DFT results

BiTa₈Hf₄Sb₂As (space group Pmm2), ISPIN = 1 / r2SCAN / D_calc: 14.23 g/cm³ / cohesive energy per atom: 6.49 eV per atom / DOS at the Fermi level: 0.453 per eV per atom
Pd5Au7 (space group P2/m) / r2SCAN / D_calc: 16.13 g/cm³ / cohesive energy per atom: 3.81 eV per atom / DOS at the Fermi level: 0.304 per eV per atom